DFT results

C4H7N8NaO3 (P-1), (10-1) surface, ending in 2 N over Na, from the bulk band edges by r2SCAN+rVV10 → CBM depth below vacuum 2.86 eV
Mo0.25In0.75N (P6_3mc, No. 186), random solid solution by r2SCAN (remark: The cell didn't keep the structure that is given, since its atoms moved up to 1.2 Å from their sites, so its values are those of a distorted form) → mean atomic volume 15.1 A^3/atom
In2SeTe3Zn (P1, No. 1), Te-site N, 1a position with (x, y, z) = (0.39, 0.36, 0.73) by r2SCAN+rVV10 with HSE06 band edges (remark: further charges may be stable) → emission FWHM at 300 K for electron capture in charge state 0 0.28 eV
(110)-oriented AlCuSc2 surface (P4/mmm, No. 123), top layer AlCuSc2, then AlCuSc2 by r2SCAN → surface energy σ 1.41 J/m^2
(0001)-oriented HgP2 surface (R3m, No. 160), top layer P, then P and Hg and, on the other side, top layer Hg, then P by r2SCAN+rVV10 → averaged surface energy E_surf 0.22 J/m^2, E_cleav 27.4 meV/Å², average isotropic surface stress (positive = tensile) 0.0 N/m
monoclinic HfO2 (P2_1/c, No. 14), pair made of Hf-site Nb and Hf-site La by PBE0 → (+2/+1) CTL above the VBM 0.60 eV, (+1/0) CTL above the VBM 0.98 eV, (0/−1) CTL above the VBM 4.38 eV, (−1/−2) CTL above the VBM 5.15 eV
diamond cubic Si, pair made of an interstitial O atom and a substitutional Pt atom by HSE06 → total spin moment for q = +1 1 μ_B, total spin moment for q = 0 0 μ_B, total spin moment for q = -1 1 μ_B
InLa3S6 (P2_12_12, No. 18) by r2SCAN → distance between the nearest indium and sulfur atoms 2.45 Å, distance between the nearest lanthanum and sulfur atoms 2.88 Å